Simulation summary

Q: What does r²SCAN give for an O atom (bonded to 1 In and 2 Zn at 1.91 to 2.11 Å) in amorphous InGaZnO_x (In/Ga/Zn molar ratio 2/1/3) (non-defective cell, melt-quench realization 7) (remark: such values missed their lab check; a learned potential made the glass)?
A: The nuclear quadrupole coupling constant C_Q of ¹⁷O is 4.67 MHz and the asymmetry parameter η of the electric field gradient tensor is 0.60.

Task: estimate the r²SCAN result for an O atom (bonded to 3 Ga; 2.89 Å from the defect) at an O vacancy with one H 2.6 Å away (charge -1; as H on metal; the missing O was bonded to 1 In and 2 Ga; the metals nearest to the vacant site are Ga at 1.4 Å, In at 1.9 Å, Ga at 2.1 Å, Zn at 3.1 Å and Ga at 3.4 Å) in amorphous In-Ga-Zn oxide (In:Ga:Zn = 1:4:1) (remark: such values missed their lab check; a learned potential made the glass; metals trap two of the electrons, and in HSE06 such forms are almost never as stable as charge +1).
Answer: nuclear quadrupole coupling constant C_Q of ¹⁷O 5.63 MHz and asymmetry parameter η of the electric field gradient tensor 0.41

Task: estimate the r²SCAN result for an O atom (bonded to 1 In and 2 Ga; to 2 In and 2 Ga without the defect; 3.73 Å from the defect) at an O vacancy (charge +2; the missing O was bonded to 3 In and 1 Ga; nearest metals In at 2.3 Å, In at 2.3 Å, Ga at 2.5 Å, In at 2.9 Å and Ga at 3.6 Å) in amorphous In-Ga oxide (In:Ga = 1:2) (remark: such values missed their lab check; a learned potential made the glass; includes a lasting rearrangement of the glass).
Answer: nuclear quadrupole coupling constant C_Q of ¹⁷O 5.84 MHz and asymmetry parameter η of the electric field gradient tensor 0.21

Q: What does HSE06 on r²SCAN geometries give for an O atom (bonded to 1 In and 2 Ga; 2.91 Å from the defect) at an O vacancy (charge 0; the missing O was bonded to 2 Ga and 1 Zn; nearest metals Ga at 1.6 Å, Ga at 1.9 Å, Zn at 2.6 Å, Ga at 3.0 Å and Ga at 3.1 Å) in amorphous InGaZnO_x (In/Ga/Zn molar ratio 1/2/1) (remark: such values missed their lab check; a learned potential made the glass)?
A: The nuclear quadrupole coupling constant C_Q of ¹⁷O is 4.21 MHz.

Task: estimate the LAK on r²SCAN geometries result for an O atom (bonded to 3 Ga; 2.94 Å from the defect) at interstitial H (charge -1; as a hydroxyl; nearest metals Ga at 2.4 Å, Ga at 2.5 Å, Ga at 2.5 Å, Ga at 2.7 Å and Ga at 2.8 Å) in non-crystalline In-Ga oxide of metal composition In:Ga = 1:5 (remark: such values missed their lab check; a learned potential made the glass; metals trap two of the electrons, and in HSE06 such forms are almost never as stable as charge +1).
Answer: nuclear quadrupole coupling constant C_Q of ¹⁷O 4.88 MHz

Task: estimate the LAK on r²SCAN geometries result for an O atom (bonded to 4 In; 3.63 Å from the defect) at an O vacancy (charge 0; the missing O was bonded to 3 In and 1 Zn; nearest metals In at 1.9 Å, Zn at 1.9 Å, In at 2.1 Å, In at 3.2 Å and Zn at 3.5 Å) in amorphous InGaZnO_x (In/Ga/Zn molar ratio 3/2/1) (remark: such values missed their lab check; a learned potential made the glass; it may ionize in a larger cell).
Answer: nuclear quadrupole coupling constant C_Q of ¹⁷O 2.33 MHz

Task: estimate the r²SCAN result for an O atom (bonded to 1 In and 2 Zn; 3.68 Å from the defect) at an O vacancy holding one H (charge -1; as H on metal; the missing O was bonded to 2 In and 2 Zn; nearest metals Zn at 1.9 Å, In at 2.1 Å, In at 2.3 Å, Zn at 2.7 Å and Zn at 3.2 Å) in non-crystalline In-Zn oxide of metal composition In:Zn = 1:2 (remark: such values missed their lab check; a learned potential made the glass; it may ionize in a larger cell; metals trap two of the electrons, and in HSE06 such forms are almost never as stable as charge +1).
Answer: nuclear quadrupole coupling constant C_Q of ¹⁷O 4.90 MHz and asymmetry parameter η of the electric field gradient tensor 0.11

Q: What does HSE06 on r²SCAN geometries give for an O atom (bonded to 3 Ga; 3.60 Å from the defect) at interstitial H (charge +1; as a hydroxyl; nearest metals Ga at 2.4 Å, Ga at 2.5 Å, Ga at 2.5 Å, Ga at 2.6 Å and Ga at 3.0 Å) in am-Ga2O3 (remark: such values missed their lab check; a learned potential made the glass)?
A: The nuclear quadrupole coupling constant C_Q of ¹⁷O is 6.31 MHz.

Q: What does HSE06 on r²SCAN geometries give for an O atom (bonded to 4 Ga at 1.96 to 2.15 Å) in non-crystalline Ga-Zn oxide of metal composition Ga:Zn = 5:1 (non-defective cell, melt-quench realization 3) (remark: such values missed their lab check; a learned potential made the glass)?
A: The nuclear quadrupole coupling constant C_Q of ¹⁷O is 1.90 MHz.

Task: estimate the HSE06 on r²SCAN geometries result for an O atom (bonded to 1 In, 1 Ga and 1 Zn at 1.94 to 2.15 Å) in amorphous InGaZnO_x (In/Ga/Zn molar ratio 2/3/1) (non-defective cell, melt-quench realization 5) (remark: such values missed their lab check; a learned potential made the glass).
Answer: nuclear quadrupole coupling constant C_Q of ¹⁷O 4.26 MHz

Task: estimate the r²SCAN result for an O atom (bonded to 2 Ga and 1 Zn at 1.82 to 1.97 Å) in non-crystalline Ga-Zn oxide of metal composition Ga:Zn = 2:1 (non-defective cell, melt-quench realization 4) (remark: such values missed their lab check; a learned potential made the glass).
Answer: nuclear quadrupole coupling constant C_Q of ¹⁷O 6.06 MHz and asymmetry parameter η of the electric field gradient tensor 0.29

Task: estimate the r²SCAN result for an O atom (bonded to 1 Ga and 3 Zn; 3.15 Å from the defect) at interstitial H (charge -1; as H on metal; nearest metals Zn at 1.8 Å, Zn at 1.8 Å, Zn at 2.6 Å, Zn at 2.8 Å and Zn at 2.8 Å) in non-crystalline Ga-Zn oxide of metal composition Ga:Zn = 1:5 (remark: such values missed their lab check; a learned potential made the glass; usually not the lowest form at this charge).
Answer: nuclear quadrupole coupling constant C_Q of ¹⁷O 1.94 MHz and asymmetry parameter η of the electric field gradient tensor 0.70

Q: What does HSE06 on r²SCAN geometries give for an O atom (bonded to 1 Ga and 2 Zn at 1.81 to 1.93 Å) in non-crystalline Ga-Zn oxide of metal composition Ga:Zn = 1:2 (non-defective cell, melt-quench realization 5) (remark: such values missed their lab check; a learned potential made the glass)?
A: The nuclear quadrupole coupling constant C_Q of ¹⁷O is 4.29 MHz.

Q: What does HSE06 on r²SCAN geometries give for an O atom (bonded to 2 In and 1 Ga; 2.94 Å from the defect) at an O vacancy (charge +2; the missing O was bonded to 3 In; nearest metals In at 2.1 Å, In at 2.3 Å, In at 2.4 Å, In at 3.0 Å and In at 3.2 Å) in amorphous InGaZnO_x (In/Ga/Zn molar ratio 5/1/6) (remark: such values missed their lab check; a learned potential made the glass)?
A: The nuclear quadrupole coupling constant C_Q of ¹⁷O is 5.14 MHz.

Q: What does LAK on r²SCAN geometries give for an O atom (bonded to 3 In; 3.29 Å from the defect) at an O vacancy (charge 0; the missing O was bonded to 3 In; nearest metals In at 1.6 Å, In at 1.9 Å, In at 2.3 Å, In at 3.3 Å and In at 3.5 Å) in amorphous In-Ga oxide (In:Ga = 2:1) (remark: such values missed their lab check; a learned potential made the glass; the sign means little, as η is near 1)?
A: The nuclear quadrupole coupling constant C_Q of ¹⁷O is -3.21 MHz.

Task: estimate the r²SCAN result for an O atom (bonded to 2 Ga and 1 Zn at 1.84 to 1.99 Å) in amorphous In-Ga-Zn oxide (In:Ga:Zn = 1:3:2) (defect-free, quenched sample 8) (remark: such values missed their lab check; a learned potential made the glass).
Answer: nuclear quadrupole coupling constant C_Q of ¹⁷O 4.06 MHz and asymmetry parameter η of the electric field gradient tensor 0.73